Crystal	Space group	Method	Result
NaBeF3	P-1	r2SCAN+rVV10	ρ_calc 2.54 g/cc; energy above the lowest-energy combination of other phases -11 meV per atom; cohesive energy 4.90 eV atom⁻¹
Mg1 O6 Ta2	P-31m	PBE0	formation enthalpy -2.91 eV atom⁻¹
LuCd2	P6/mmm	PBEsol with the coupling to phonons	Sommerfeld constant γ 5.76 mJ/(mol K²)
O2 Rb1 Tl1	R-3m	HSE06	low-frequency dielectric constant 13.9